First-principles data

At the vdW-DF-C09 level, F6MnNa2 [P-31m, No. 162] shows a largest atomic spin magnetic moment of 2.646 Bohr magnetons. At the DFT (PBEsol) level, Ti2SiMoC4 [P3m1] (-1% biaxial strain in the (0001) plane) shows a density of states within about 0.4 eV of the Fermi energy of 0.378 states/eV per atom, an energy relative to the unstrained structure of 2.393 meV/atom and a half-trace of the in-plane stress tensor (compression negative) of -3.164 GPa. At the PBEsol+DMFT level, F6PdSr [R-3m, No. 166] shows a maximum long-time d-shell magnetic moment in the paramagnetic phase of 0.065 Bohr magnetons and a largest instantaneous d-shell magnetic moment of 1.012 Bohr magnetons. According to PET-OMat-S (machine-learned potential), AlCoNiPd3 [P-6m2, No. 187] has a lowest zone-centre optic mode frequency (negative when imaginary) of -73.33 cm^-1.